Simulation summary

Q: What does r²SCAN give for Mn at the Σ5 (210)[001] symmetric tilt grain boundary in fcc Rh (1.24 solute atoms per nm²) (remark: this method missed its lab check; the functionals disagree on the sign)?
A: The most negative segregation energy among the sites, from the most stable site in bulk Rh (negative = attractive) is -0.10 eV.